Calculated properties

Calculations on Fr2Cu3FeF12 in C2/m with r2SCAN+U yield a computed whole band gap of the insulating spin of 1.23 eV.